DFT results

## ZrMg₆S₈ (#139), Sb substituting for S (6-fold site), substitution level 1/16
DD-PBE0 results
computed widest gap near the Fermi level: 1.256 eV
computed gap between filled and empty levels: 0.000 eV
largest spin moment on one atom: 0.433 μB

## RuCoGaSi (F-43m), neutral Ga-on-Co antisite, 32-atom cell, from the pure elements
mBEEF results
remark: doubtful: it includes the strain energy of another functional's geometry
defect formation energy: 3.15 eV

## GaAlS₂Te (#8)
optB86b-vdW results
computed band gap: 0.00 eV

## T′-La2CuO4 (I4/mmm), Si substituting for Cu, 1 in 5
vdW-DF results
remark: doubtful: it includes the strain energy of another functional's geometry
substitution energy: -4.34 eV

## NaMgCuF6 (P312), (11-20) surface, 10.3 Å film
HSE06 results
remark: doubtful: the run may have ended in a false, metastable or unconverged electronic or spin state
largest spin moment on one atom: 1.302 μB

## SrCaAuN (P21/m)
HSE06 results
computed gap between filled and empty levels: 0.019 eV

## pyrite-type PbO2 (Pa-3), Cu substituting for Pb, 1 in 8
HSE03 results
remark: doubtful: a hybrid seldom loses a moment, so this one has probably kept a false state from its start
computed widest gap near the Fermi level: 0.274 eV
experimental value: undoped PbO2 (β, P42/mnm): optical gap = 1.7 eV

## Ba2Sb2O7 (Cmcm)
r2SCAN results
computed band gap: 0.00 eV

## ordered Sr₁.₅Ca₀.₅Zn (#123), neutral missing Ca atom, 24-site supercell
r2SCAN results
density of states within about 0.4 eV of the Fermi level: 0.848 states/eV per atom

## bixbyite vanadium sesquioxide, Mn substituting for vanadium (site 1 of 2), substitution level 1/16
PBEsol results
density of states within about 0.4 eV of the Fermi level: 0.693 states/eV per atom
spin polarisation near the Fermi level: 94.27 %
net spin moment of the cell: 33.98 μB
largest spin moment on one atom: 3.874 μB

## CdCa₂Sb₂ (#36)
HSE12+SOC results
computed smallest direct gap: 1.240 eV

## silver aluminum selenide (#84), Si substituting for Al, substitution level 1/8
HSE06 results
remark: doubtful: it includes the strain energy of another functional's geometry
substitution energy: 2.97 eV

## TiTaFeCo (F-43m), neutral Ta-on-Fe antisite, 32-atom cell
OFR2 results
remark: doubtful
net spin moment of the cell: 12.36 μB

## Zn₂CdRb₂S₄ (#12)
PBEsol results
computed smallest direct gap: 1.896 eV

## B2 PdAl (Pm-3m), Ta substituting for Pd, 1 in 16
HSE06 results
density of states within about 0.4 eV of the Fermi level: 0.280 states/eV per atom

## PdRb₂BrCl₂I (#38)
r2SCAN results
bulk modulus: 12 GPa

## SnTe₅ (100) (#10), slab thickness = 11.0 Å
optPBE-vdW results
work function: 5.31 eV

## indium antimonide (#156), Te substituting for In, substitution level 1/18
r2SCAN results
remark: doubtful: the moment doesn't fit the electron count, so bands are partly filled on this k-mesh
net spin moment of the cell: 0.750 μB
largest spin moment on one atom: 0.207 μB

## GaRhLa (101̄0) (#189), slab thickness = 18.4 Å
PET-MAD-S 1.6 (machine-learned potential) results
surface energy: 1.09 J/m2

## Hf2N2O (I4/mmm), As substituting for O, 1 in 5
PBEsol results
net spin moment of the cell: 1 μB
largest spin moment on one atom: 0.324 μB

## Al₄NiSc₂Si₂ (#139)
HSE06 results
computed band gap: 0.00 eV

## Cu2InSe2S (Cc)
r2SCAN results
lattice constant a: 6.888 Å
lattice constant b: 11.83 Å
lattice constant c: 6.842 Å
density: 5.473 g/cm³
mean distance to the nearest neighbour: 2.346 Å
β of the conventional cell: 109.9 °

## Mo₃Ta (#123)
optB88-vdW results
density of states within about 0.4 eV of the Fermi level: 0.559 states/eV per atom

## Ga₂Y₂Se (#166)
HSE06 results
computed band gap: 0.00 eV

## Nb₂TaGe₆ (001) (#21), slab thickness = 20.2 Å
r2SCAN+D3(BJ) results
remark: doubtful: it includes the strain energy of another functional's geometry
surface energy: 2.21 J/m2

## ZnNi₃O₇ (#148)
optB88-vdW results
computed widest gap near the Fermi level: 0.882 eV
computed gap between filled and empty levels: 0.882 eV

## scheelite lutetium phosphate, neutral missing O atom, 24-atom cell, chemical potentials of the pure elements
SevenNet-0 (machine-learned potential) results
defect formation energy: 5.12 eV

## Ti2Cr2C3N (R-3m), (11-20) surface, 5.9 Å film
PBEsol results
density of states within about 0.2 eV of the Fermi level: 0.596 states/eV per atom

## TaLaBa₂O₆ (#148), Li substituting for Ta, substitution level 1/4
WC results
net spin moment of the cell: 3.994 μB
largest spin moment on one atom: 0.481 μB

## copper(III) oxide (010) (#43), slab thickness = 11.9 Å
LDA+U results
remark: doubtful: it includes the strain energy of another functional's geometry
surface energy: 1.67 J/m2

## Bi₂AgS₃Cl (010) (#11), slab thickness = 9.9 Å
LAK results
computed band gap: 1.51 eV

## Co4Ni (C2/m), (100) surface, 3.5 Å film
vdW-DF2 results
net moment: 1.53 μB/atom